First-principles data

Within PBEsol, a freestanding sheet of Bi3GeSbSe8Sn is found to have an energy of mixing from SnGeBi4Se8 and SnGeSb4Se8 as such sheets of -0.449 meV/atom.